At the r²SCAN+rVV10//rev-vdW-DF2 level, Hf(CH3O)(MeCp)2 adsorbed on Hf/N-terminated HfN(100) (remark: the same calculation in rev-vdW-DF2 missed its lab check) shows a formation energy relative to Hf(s), CH4(g), H2O(g) and H2(g) of 9.88 eV. At the r²SCAN+rVV10//rev-vdW-DF2 level, additional H adatom on Co/Si-terminated CoSi(100) already covered with 15.4 H per nm² (slab area 1.17 × 10⁻¹⁴ cm² per cell) (remark: the same calculation in rev-vdW-DF2 missed its lab check on clean surfaces; the slab's lower magnetic state isn't used) shows a ΔEf (vs. H2(g)) of -0.05 eV and an E_ads − E_ads(clean surface), positive if weaker of 0.24 eV. According to r2SCAN meta-GGA, an interstitial O2 molecule in 2:1:2 amorphous In-Ga-Zn oxide (ratio In:Ga:Zn) (void-adjacent site where it sits as triplet O2 in charge state 0, neither O bonded to a metal, EF at the CBM, relative to O2 gas) (remark: a learned potential made the glass; not checked against measurements, and a related check on crystals missed; without dispersion; one site in one model; includes a lasting rearrangement of the glass) has a defect formation energy, q = 0 of 0.82 eV. According to r2SCAN meta-GGA, interstitial H near the interfaces of the Hf0.5Zr0.5O2/SiO2 stack on Si(001) (2.3 Å into the amorphous Hf0.5Zr0.5O2 from interface 2, the first interface of SiO2 with Hf0.5Zr0.5O2, bonded to 1 O at charge +1, bonded to 2 Hf at charge -1, Fermi level at the VBM of Si, against H2 molecules) (remark: one site in one model; includes a wider rearrangement of the stack; not converged with the cell's size; not checked against measurements) has a formation energy (q = +1) of -0.69 eV. According to HISS, a Ge monovacancy in the vicinity of the Si0.75Ge0.25(110)/SiO2 interface with Si0.75Ge0.25 epitaxially strained to Si (2.9 Å within the Si0.75Ge0.25 at interface 1, 1×Ge + 3×Si bonds at the site, EF = VBM(Si0.75Ge0.25), referenced to Ge) (remark: one site in one model; not checked against measurements) has a formation energy (q = -1) of 4.76 eV and a formation energy (q = -2) of 5.88 eV. At the r2SCAN meta-GGA level, interstitial H near the interfaces of the HfO2/SiO2 stack on Si(110) (0.1 Å into the Si from interface 1, the upper (110) face of Si against SiO2, bonded to 1 O at charge +1, bonded to 1 Si at charge -1, Fermi level at the VBM of Si, against H2 molecules) (remark: one site in one model; not checked against measurements) shows a formation energy (q = -1) of 1.75 eV. According to HSE06 hybrid DFT, Sn on Si's site near the interface of Si4O5N2 on Si(001) (1.2 Å into the amorphous Si4O5N2 from interface 2, at a site bonded to 1 N + 3 O, Fermi level at the VBM of Si, against grey Sn and Si) (remark: one site in one model; a hybrid's energy for a metal is a doubtful reference; not checked against measurements) has a formation energy (q = -1) of 6.50 eV. At the DD-PBE0 level, oxygen interstitial (O_i) in amorphous In-Ga oxide with In:Ga = 3:1 (at a site where it sits at charge 0 as a peroxide ion, one O bonded to In at 2.11 and 2.13 Å, the other O to In at 2.12 Å and Ga at 2.14 Å, EF at the CBM, referenced to ½O2) (remark: a learned potential made the glass; not checked against measurements, and a related check on crystals missed; one site in one model; includes a lasting rearrangement of the glass) shows a defect formation energy, q = -2 of -1.17 eV.